Ta substituting for In in D019 Ti3In (P63/mmc) (1 in 6) was studied in PBEsol, where its substitution energy equals 1.1 eV. Within MACE-MPA-0 (machine-learned potential), In substituting for La (site 1 of 4) in H-type La2Si2O7 (P-1) (1 in 8) is found to have a substitution energy of 6.6 eV. The Li_Ga defect in beta-GaSe (1 out of 16) was studied in rVV10 (remark: doubtful), where its substitution energy equals 0.3 eV. The Sb_Ta defect in TaSi₄C₅ (P3m1) (1 out of 4) was studied in HSE06, where its substitution energy equals 3.3 eV. The Bi_V defect in Sr₃V₂O₈ (strontium vanadium oxide) (R-3m) (1 out of 4) was studied in TM (remark: doubtful: it includes the strain energy of another functional's geometry), where its substitution energy equals 7.7 eV. The C_P defect (site 1 of 2) in Ga₆P₅As (P31m) (1 out of 15) was studied in LDA (remark: doubtful: it includes the strain energy of another functional's geometry), where its substitution energy equals 2.7 eV. In substituting for Ga in Sc4PdAu2Ga (R-3m) (1 in 4) was studied in PET-OMAD-S (machine-learned potential), where its substitution energy equals 0.4 eV. Within PET-OMat-S (machine-learned potential), the Zr_Sn defect in tetragonal rutile SnO₂ (1 out of 16) is found to have a substitution energy of -5.1 eV.